Simulation summary

Ga2O3 with an amorphous structure, Ga atom (bonded to 5 O; 3.62 Å from the defect) at interstitial H (charge -1; as H on metal; nearest metals Ga at 1.6 Å, Ga at 2.8 Å, Ga at 2.9 Å, Ga at 3.0 Å and Ga at 3.2 Å) by HSE06 on r2SCAN geometries (remark: such values missed their lab check; a learned potential made the glass; usually not the lowest form at this charge) -> ⁷¹Ga C_Q -10.1 MHz
(32-53) twin boundary in hexagonal close-packed ruthenium by LAK + Landauer transport (remark: the same calculation in r2SCAN missed its lab check) -> specific resistance (resistance × area) 0.674 fΩ m², mean electron reflection probability 51.8 %, conductance per area from the Landauer formula 0.7682 ×10¹⁵ S/m²